bare (0001)-oriented cobalt surface, surface Co atom (bonded to 9 Co, and to Cl of the adsorbate; level with the adsorbate-free surface's top heavy atom; one of 3 alike) beside reacted MoO2Cl2 (split into ClMoO2 (on Co) and Cl (on Co)), coverage 1.19 per nm² / PBEsol ΔSCF on r2SCAN+rVV10 geometries (remark: its lab check passed, but had no case like this; other products may be lower; about the mean of a spin-split line) / core-level Co 2p3/2 binding-energy shift (relative to the substrate's own line): -0.21 eV
bare CoSi2(111) slab whose topmost trilayer is Si–Co–Si, surface Co atom (bonded to 7 Si, and to Si of the adsorbate; 0.5 Å below the adsorbate-free surface's top heavy atom) beside reacted SiH2(NEt2)2 (split into C8H21N2Si (on Co and Si) and H (on Co)), coverage 0.91 per nm² / r2SCAN ΔSCF on r2SCAN+rVV10 geometries (remark: its lab check passed, but had no case like this; other products may be lower) / core-level Co 2p3/2 binding-energy shift (relative to the substrate's own line): 0.33 eV / initial-state part of the Co 2p3/2 shift (relative to the substrate's own line): 0.34 eV / final-state (screening) part of the Co 2p3/2 shift (relative to the substrate's own line): -0.01 eV